Calculated properties

Si3As4 in P-43m / r2SCANh / clamped-ion dielectric permittivity ε(∞): 12.28 / minimum optical phonon frequency at q = 0: 106 cm^-1 / top of the phonon spectrum at Γ with the LO–TO correction applied: 444 cm^-1
BiGaTeO6 in P312 / DFT-PBEsol / clamped-ion dielectric permittivity ε(∞): 5.21 / minimum optical phonon frequency at q = 0: 105 cm^-1 / top of the phonon spectrum at Γ with the LO–TO correction applied: 694 cm^-1 / Δn(0): 0.691 / lowest polar transverse optical phonon frequency ωTO: 105 cm^-1
chalcopyrite GaLiTe2 in I-42d / r2SCANh / clamped-ion dielectric permittivity ε(∞): 6.32 / minimum optical phonon frequency at q = 0: 52 cm^-1 / top of the phonon spectrum at Γ with the LO–TO correction applied: 334 cm^-1
ZnCu2SiTe3S in Cm / r2SCANh / clamped-ion dielectric permittivity ε(∞): 8.66 / minimum optical phonon frequency at q = 0: 63 cm^-1 / top of the phonon spectrum at Γ with the LO–TO correction applied: 454 cm^-1
ZnY2BaO5 in I4/mcm / DFT-r2SCAN / clamped-ion dielectric permittivity ε(∞): 4.29 / minimum optical phonon frequency at q = 0: 89 cm^-1 / top of the phonon spectrum at Γ with the LO–TO correction applied: 688 cm^-1
double perovskite YBa2SbO6 in Fm-3m / DFT-HSE06 / clamped-ion dielectric permittivity ε(∞): 3.80 / minimum optical phonon frequency at q = 0: -25 cm^-1 / top of the phonon spectrum at Γ with the LO–TO correction applied: 773 cm^-1
ordered In0.25Al0.75As in P-43m / r2SCANh / clamped-ion dielectric permittivity ε(∞): 8.57 / minimum optical phonon frequency at q = 0: 78 cm^-1 / top of the phonon spectrum at Γ with the LO–TO correction applied: 389 cm^-1
BaGeSi3O9 in P-6c2 / DFT-r2SCAN / clamped-ion dielectric permittivity ε(∞): 2.80 / minimum optical phonon frequency at q = 0: 70 cm^-1 / top of the phonon spectrum at Γ with the LO–TO correction applied: 1147 cm^-1 / mean wavenumber of the polar vibrational modes: 129 cm^-1
BeZnO2 in I-42d / r2SCANh / clamped-ion dielectric permittivity ε(∞): 3.43 / minimum optical phonon frequency at q = 0: 178 cm^-1 / top of the phonon spectrum at Γ with the LO–TO correction applied: 917 cm^-1
gamma-Ca2SiO4 / DFT-r2SCAN / clamped-ion dielectric permittivity ε(∞): 2.82 / wavenumber of the softest optical phonon: 77 cm^-1 / top of the phonon spectrum at Γ with the LO–TO correction applied: 1013 cm^-1 / Pekar factor 1/ε∞ − 1/ε_0: 0.223
LiBO2 in I-42d / DFT-HSE06 / clamped-ion dielectric permittivity ε(∞): 2.78 / minimum optical phonon frequency at q = 0: 310 cm^-1 / top of the phonon spectrum at Γ with the LO–TO correction applied: 1233 cm^-1
MgHgCd2Se4 in I-42m / HSEsol / clamped-ion dielectric permittivity ε(∞): 6.20 / minimum optical phonon frequency at q = 0: 38 cm^-1 / top of the phonon spectrum at Γ with the LO–TO correction applied: 300 cm^-1
MgSr2Sb2 in Cmc2_1 / HSEsol / clamped-ion dielectric permittivity ε(∞): 8.30 / minimum optical phonon frequency at q = 0: 61 cm^-1 / top of the phonon spectrum at Γ with the LO–TO correction applied: 275 cm^-1
InAsO3 in Pnma / PBE0 / clamped-ion dielectric permittivity ε(∞): 4.39 / minimum optical phonon frequency at q = 0: 88 cm^-1 / top of the phonon spectrum at Γ with the LO–TO correction applied: 760 cm^-1
Mo3Zn2Ag2O12 in P1 / DFT-HSE06 / clamped-ion dielectric permittivity ε(∞): 3.58 / minimum optical phonon frequency at q = 0: 20 cm^-1 / top of the phonon spectrum at Γ with the LO–TO correction applied: 987 cm^-1
Li2FeSiO4 in Pmn21 / HSE06, on the structure from r2SCAN+U / clamped-ion dielectric permittivity ε(∞): 2.91